A Hf atom (in C4H14HfN3; bonded to 3 N, and to 2 O of the surface) of the adsorbed product of the step O-Hf(C5H5)(NMe2)2* + NH3 → O-Hf(NH2)(NMe2)2* + CpH (earlier: HfCp(NMe2)3 binds at O-H and loses NMe2 as HNMe2) on α-cristobalite SiO2(101) with 4.9 single silanols per nm² (coverage 0.61 per nm²) was studied in r2SCAN ΔSCF on r2SCAN+rVV10 geometries (remark: not checked against measurements; the product may have lower forms; less sure for a transition metal in a compound), where its ΔEB(Hf 4f7/2) vs. gas-phase CpHf[N(CH3)2]3 (Hf bonded to 3 N and 5 C) equals 0.64 eV, its initial-state part of the Hf 4f7/2 shift (relative to Hf bonded to 3 N and 5 C in gaseous HfCp(NMe2)3) equals 0.82 eV and its final-state (screening) part of the Hf 4f7/2 shift (relative to Hf bonded to 3 N and 5 C in gaseous HfCp(NMe2)3) equals -0.18 eV. Within PBEsol ΔSCF on r2SCAN+rVV10 geometries, a surface Hf atom (bonded to 6 O, and to S of the adsorbate; 1.1 Å below the adsorbate-free surface's top heavy atom) beside intact adsorbed EtSH on clean monoclinic HfO₂(1̄11) surface (at a coverage of 0.76/nm²) (remark: its lab check passed, but had no case like this; at best metastable, as a reacted form is lower; less sure for a transition metal in a compound) is found to have a Hf 4f7/2 BE shift from the substrate signal of 0.14 eV. A Hf atom (in C3H12HfN3; bonded to 3 N, and to 2 N of the surface) of the adsorbed product of the step N-Hf(NH2)(NEtMe)2* + NH3 → N-Hf(NH2)2(NEtMe)* + HNEtMe (earlier: Hf(NEtMe)4 binds at N-H and loses NEtMe as HNEtMe, then NH3 replaces the grafted group's NEtMe with NH2, releasing HNEtMe) on (0001) surface of β-Si₃N₄ with NH₂ and NH coverages of 6.0 and 6.0 nm⁻² (at a coverage of 0.67/nm²) was studied in HSE06 ΔSCF on r2SCAN+rVV10 geometries (remark: not checked against measurements; the product may have lower forms; less sure for a transition metal in a compound), where its Hf 4f7/2 binding energy shift relative to Hf bonded to 4 N in gas-phase Hf(NEtMe)4 equals -0.79 eV. Within PBEsol ΔSCF on r2SCAN+rVV10 geometries, a Hf atom (in C9H24HfN3; bonded to 3 N, and to 3 O of the surface) of the adsorbed product of the step O-H* + Hf(NEtMe)4 → O-Hf(NEtMe)3* + HNEtMe on hydroxylated α-Al₂O₃(0001) (15.3 bridging OH/nm²) (at a coverage of 0.73/nm²) (remark: not checked against measurements; the product may have lower forms; less sure for a transition metal in a compound) is found to have a Hf 4f7/2 binding energy shift relative to Hf bonded to 4 N in gas-phase Hf(NEtMe)4 of -1.03 eV. Within HSE06 ΔSCF on r2SCAN+rVV10 geometries, a Hf atom (in C12H30HfN3; bonded to 3 N, and to Si of the surface) of the adsorbed product of the step Si-H* + Hf(NEt2)4 → Si-Hf(NEt2)3* + HNEt2 on Si(100)-(2×1) with the dangling bond of every dimer atom saturated by one H (at a coverage of 0.85/nm²) (remark: not checked against measurements; the product may have lower forms; less sure for a transition metal in a compound) is found to have a core-level Hf 4f7/2 binding-energy shift (relative to Hf bonded to 4 N in gaseous Hf(NEt2)4) of -0.01 eV.